{"compound": "α-cristobalite SiO2(101) with 4.9 single silanols per nm²", "system": "band of the antisymmetric Si-O stretch of O bonded to two Si (one mode per cell) at the reacting site after the step O-H* + SiPh(OMe)3 → O-SiPh(OMe)2* + MeOH, 1.6 nm² cell", "method": "rev-vdW-DF2", "remark": "such values missed their lab check in r2SCAN+rVV10; the product may have lower forms", "harmonic frequency [cm^-1]": 1123}
{"compound": "clean Si(001)-(2×1) surface", "system": "band of the symmetric Si-Cl stretch of Cl bonded to Si (mixed with the Si-Si stretch of SiH bonded to two Cl and Si; one mode per cell) at the reacting site after the step SiH2Cl2(g) → SiHCl2* + H* (at the two atoms of one dimer (bare Si and bare Si)), 2.4 nm² supercell", "method": "PBEsol", "remark": "the product may have lower forms", "harmonic frequency [cm^-1]": 524}
{"compound": "(0001)-oriented α-Al2O3 with a hydroxylated surface (15.3 bridging OH sites/nm²)", "system": "band of the bend of OH bonded to two Al (the highest in wavenumber of 4 such; one mode per cell) at the reacting site after the step O-H* + O-HfCl3* → (O)2HfCl2* + HCl (earlier: HfCl4 binds at O-H and loses Cl as HCl), 1.4 nm² supercell", "method": "rev-vdW-DF2", "remark": "such values missed their lab check in r2SCAN+rVV10; the product may have lower forms", "harmonic frequency [cm^-1]": 1034}
{"compound": "beta-Si3N4", "space_group": "P63/m", "system": "C on N's site next to C on Si's site, charge 0, Cs symmetry, local vibrational mode: the highest of 3, in a phonon gap", "method": "r2SCAN", "remark": "its lab check passed, but had no case like this; may lie within the host's longitudinal optical band", "harmonic vibrational frequency [cm^-1]": 768, "ω_harm (both defect ¹²C → ¹³C) [cm^-1]": 765, "harmonic LVM frequency for ¹⁵N instead of ¹⁴N at one nitrogen located 1.55 Å from the defect carbon [cm^-1]": 765}
{"compound": "clean AlN(10-10)", "system": "band of the twist of NH2 bonded to Al and N (mixed with the rock of NH2 bonded to Al and N; one mode per cell) at the reacting site after the step N2H4(g) → N2H3* + H* (at two bonded surface atoms (bare Al and bare N)), 1.2 nm² cell", "method": "rev-vdW-DF2", "remark": "the product may have lower forms", "harmonic frequency [cm^-1]": 1225}
{"compound": "monoclinic gallia", "system": "C_O–Hf_Ga pair, charge -1, at a 6-fold site of Ga and a 4-fold site of O, C1 symmetry, local vibrational mode: the only one, mainly a stretch of Ga-C", "method": "r2SCAN", "remark": "its lab check passed, but had no case like this", "harmonic vibrational frequency [cm^-1]": 933, "harmonic wavenumber ν̃ with the defect's carbon-12 atom replaced by carbon-13 [cm^-1]": 900}
{"compound": "HfSiO4", "space_group": "I41/amd", "system": "B on Si's site, charge -1, D2d symmetry, local vibrational mode: the 2nd highest of 3, 2-fold degenerate, in a phonon gap", "method": "RPBE at r2SCAN's lattice", "remark": "its lab check passed, but had no case like this", "harmonic vibrational frequency [cm^-1]": 793}
{"compound": "wurtzite GaN", "space_group": "P63mc", "system": "P on N's site next to interstitial H, charge -1, Cs symmetry, local vibrational mode: the highest of 3, mainly a stretch of Ga-H", "method": "RPBE at r2SCAN's lattice", "harmonic vibrational frequency [cm^-1]": 1735}